{"compound": "orthorhombic LiTl2CuSiTe4", "space_group": "C222, #21", "method": "r2SCAN+rVV10", "formation energy [eV per atom]": -0.34}
{"compound": "Zn11Sn3Ge4Sb2Te10", "space_group": "I-4m2", "method": "PBEsol", "formation energy [eV per atom]": -0.25}
{"compound": "hexagonal SrCaAu2As2", "space_group": "P-62m, #189", "method": "r2SCAN+rVV10", "formation energy [eV per atom]": -0.91}
{"compound": "Sr3Cu2O4", "space_group": "C2/m", "method": "r2SCAN", "formation energy [eV per atom]": -2.09}
{"compound": "trigonal Pt3Ag3C4", "space_group": "P-3, #147", "system": "no spin", "method": "r2SCAN", "formation energy [eV per atom]": 0.15}
{"compound": "orthorhombic Mn3ZrS5", "space_group": "Pmmm, #47", "method": "r2SCAN+rVV10", "formation energy [eV per atom]": -1.10}
{"compound": "monoclinic TiCr2Ir3", "space_group": "C2/m, #12", "method": "r2SCAN", "formation energy [eV per atom]": -0.50}
{"compound": "tetragonal Mo3Ag2Si5", "space_group": "P4mm, #99", "method": "r2SCAN", "formation energy [eV per atom]": -0.32}
{"compound": "tetragonal Co2Pd4P", "space_group": "P4/mmm, #123", "method": "r2SCAN", "formation energy [eV per atom]": -0.20}
{"compound": "monoclinic MnIr2O5", "space_group": "C2/m, #12", "method": "r2SCAN+U", "formation energy [eV per atom]": -1.24}
{"compound": "triclinic CoGeMoSe6", "space_group": "P1, #1", "method": "r2SCAN+rVV10", "formation energy [eV per atom]": -0.41}
{"compound": "Ir2WTe6", "space_group": "P-1", "method": "r2SCAN+rVV10", "formation energy [eV per atom]": -0.23}
{"compound": "monoclinic Na2CrTcO6", "space_group": "P2_1/c, #14", "method": "r2SCAN+U", "formation energy [eV per atom]": -1.93}
{"compound": "monoclinic VCr3Ni3", "space_group": "Pm, #6", "method": "r2SCAN", "formation energy [eV per atom]": -0.06}
{"compound": "rhombohedral GeSe", "space_group": "R-3m, #166", "method": "r2SCAN+D4", "formation energy [eV per atom]": -0.24, "experiment": "GeSe (Pnma): formation enthalpy = -50.3 kJ/mol (298.15 K)"}
{"compound": "tetragonal GaSi3", "space_group": "I-42d, #122", "method": "r2SCAN", "formation energy [eV per atom]": 0.18}
{"compound": "ScGe3As5", "space_group": "P3m1", "method": "r2SCAN+rVV10", "formation energy [eV per atom]": -0.31}
{"compound": "trigonal Co4CuC4", "space_group": "P-3m1, #164", "method": "r2SCAN", "formation energy [eV per atom]": 0.19}
{"compound": "triclinic NbAsO3", "space_group": "P-1, #2", "method": "r2SCAN+rVV10", "formation energy [eV per atom]": -2.22}
{"compound": "tetragonal W3Pb", "space_group": "P4/nmm, #129", "method": "r2SCAN", "formation energy [eV per atom]": 0.05}
{"compound": "orthorhombic Sc3RhB2", "space_group": "Pmmm, #47", "method": "r2SCAN", "formation energy [eV per atom]": -0.74}
{"compound": "cubic Ca3Sn", "space_group": "Pm-3m, #221", "method": "r2SCAN", "formation energy [eV per atom]": -0.52}
{"compound": "orthorhombic ordered In0.5Ga0.5O", "space_group": "Amm2, #38", "method": "r2SCAN+rVV10", "formation energy [eV per atom]": -1.69}
{"compound": "LaTaCuSi", "space_group": "Pmma", "method": "r2SCAN", "formation energy [eV per atom]": -0.44}